clean GaN (101̄0) facet, neutral P atom on N's site, surface cell area 1.32 nm²; rev-vdW-DF2//r²SCAN+rVV10 (remark: r2SCAN+rVV10 missed its lab check); ΔE_seg from layer 6 to the surface layer, negative when the atom prefers the surface layer: -2.20 eV; total-energy difference E_2nd layer − E_6th layer: -0.52 eV; E_seg (layer 6 → layer 3), negative if favorable: -0.31 eV; segregation energy from layer 6 to layer 4, negative if favorable: -0.07 eV
ion-pair production in the gas phase (e + GaF(NH₂) → Ga(NH₂)⁺ + F⁻ + e); r²SCAN-D4//ωB97X-D3(BJ) (remark: not checked against measurements); thermochemical onset at 0 K: 8.92 eV
hydroxylated rutile SnO₂(110) with terminal OH at 4.7 nm⁻² and bridging OH at 4.7 nm⁻², reaction O-H* + SnI4 → O-SnI3* + HI (first ligand exchange), surface cell area 1.29 nm²; r²SCAN+rVV10 (remark: other bonds change too; sensitive to the slab's thickness); change in zero-point energy from the separated reactants to the separated products: -0.16 eV
Pd5HgSe in P4/mmm, r2SCAN structure; LAK; average Fermi velocity: 4.84 ×10⁵ m/s
the gas-phase dissociative ionization e⁻ + CClI3 → CClI2 + I⁺ + 2 e⁻; CCSD(T)//ωB97X-D3(BJ); thermochemical onset at 0 K: 11.83 eV
gas-phase ion-pair formation e⁻ + SnCl4(SMe2) → SnCl4⁻ + Me2S⁺ + e⁻; r²SCAN-D4//ωB97X-D3(BJ) (remark: not checked against measurements); thermochemical onset at 0 K: 6.35 eV
bare (100)-oriented TiN surface, ordered monolayer of the phosphonic acid C10H6F17O3P (R-PO(OH)2 → RPO3* + H2, R = 1H,1H,2H,2H-perfluorodecyl); optB88-vdW on rev-vdW-DF2 geometries (remark: not checked against measurements; a small difference, which magnifies errors); ΔE_rxn per additional molecule for a coverage change from 2.80 to 3.20 nm⁻² (exothermic if negative): -4.3 eV; ΔE_rxn per additional molecule for a coverage change from 3.20 to 3.74 nm⁻² (exothermic if negative): -3.9 eV
Ru interstitial in a-In₂O₃, charge state 0, ground-state site in each structural model, averaged over models; r²SCAN+rVV10 on r²SCAN geometries (remark: not checked against measurements; a learned potential made the glass; charge or spin leaves the guest in some cells); solution energy referenced to bulk Ru: 0.62 eV; insertion energy relative to an isolated Ru atom: -6.05 eV